First-principles data

We ran GGA-PBEsol on a neutral Sc antisite on the Hf site (site 2 of 3) in ScHf5N6 (space group No. 12) (supercell of 36 atoms) and found that its density of states within about 0.4 eV of the Fermi level is 0.281 states/eV per atom.

When MnFe3PtPd (space group Pmm2) is calculated with vdW-DF (remark: doubtful: it includes the strain energy of another functional's geometry), the energy of formation is -0.03 eV/atom.

When a neutral vacant Sb site in Zr4Sb2AsP (space group No. 164) (32-atom simulation cell, with respect to the elemental phases) is calculated with HSE06 hybrid DFT (remark: doubtful: it includes the strain energy of another functional's geometry), the defect formation energy is 3.70 eV.

When a Ti-for-Ta substitution in KLa2TaO6 (space group No. 146) (1-in-4 replacement) is calculated with r2SCAN meta-GGA, the net spin moment of the cell is 1 μB and the largest spin moment on one atom is 0.290 μB.

When InAl3As2Sb2(11-20) surface (space group No. 160) (6.4 Å thin film) is calculated with HSE06 hybrid DFT, the mean distance to the nearest neighbour is 2.549 Å, the distance between the film's outermost nuclei is 4.905 Å and the shortest distance between two atoms is 2.427 Å.

When YScO3(10-11) surface (space group No. 148) (18.2 Å thin film) is calculated with HSE06 hybrid DFT, the ionization energy is 5.54 eV.

We ran GGA-PBEsol on AuIn2Sn2Sb(10-10) surface (space group No. 166) (9.2 Å thin film) and found that its calculated band gap is 0.00 eV.

We ran HSE06 hybrid DFT on a neutral V-on-Ir antisite (next to 10 Ir and 2 V) in VIr7 (space group Fm-3m) (32-atom cell, Ir-rich) (remark: doubtful: it includes the strain energy of another functional's geometry) and found that its defect formation energy is 1.31 eV.

When CaTi2Ir2 (space group No. 139) is calculated with r2SCAN+SOC (remark: doubtful: it includes the strain energy of another functional's geometry), the energy of formation is -0.80 eV/atom.

We ran SevenNet-0 (machine-learned potential) on Mg8Si3GeO16 (space group No. 6) and found that its volume is 10.9 Å³/atom.

We ran r2SCAN meta-GGA on a neutral Li interstitial in Cu4TiTe4 (space group I-42m) (36-atom cell, from the pure elements) and found that its defect formation energy is -0.35 eV.

When Ce2Ni2Sn(010) surface (space group No. 71) (5.8 Å thin film) is calculated with GGA-PBEsol, the net moment is 0.10 μB/atom.